Calculated properties

At the r²SCAN+rVV10 level, the reaction Ga(CH3)3(g) → Ga(CH3)2* + CH3* (dissociative adsorption; Ga(CH3)2 goes to the N atom and CH3 to the In atom) at two bonded surface atoms (bare In and bare N) on clean InN(10-10) (1.61 nm² cell) shows a R(Ga-N) in the transition-state geometry, new bond of 2.02 Å, a R(C-In) in the transition-state geometry, new bond of 2.81 Å, a d(Ga–C) at the TS (bond cleaved) of 2.07 Å and a lower bound on the TS imaginary frequency of 45 cm^-1.
At the r²SCAN+rVV10 level, the reaction O-GaMe2* + NH3 → O-GaMe(NH2)* + CH4 (co-reactant's ligand exchange; following O-H* + GaMe3 → O-GaMe2* + CH4; the grafted Ga is bonded to one O and one OH of the surface) on α-cristobalite SiO₂(101) with single silanols (one OH per surface Si) at 4.9 per nm² (surface cell area 1.63 nm²) shows a R(Ga-N) in the transition-state geometry, new bond of 1.97 Å, a R(H-O) in the transition-state geometry, new bond of 1.62 Å, a R(H-C) in the transition-state geometry, new bond of 1.26 Å, a d(N–H) at the TS (bond cleaved) of 1.06 Å, a d(O–H) at the TS (bond cleaved) of 1.43 Å and a d(Ga–C) at the TS (bond cleaved) of 2.20 Å.
At the r²SCAN+rVV10 level, the etch step (*N)2(*NH)GaCl → the surface without it + GaCl(g) (GaCl leaving; once the site has reacted with 1 HCl) on adsorbate-free GaN(10-10) (0.99 nm² supercell) (remark: it's only for a move to another site; the saddle covers only part of the step; the saddle may be that of another motion) shows a Ga-N distance at the transition state (a bond that the reaction breaks, shortest of 3) of 2.11 Å and a Ga-N distance at the transition state (a bond that the reaction breaks, longest of 3) of 5.14 Å.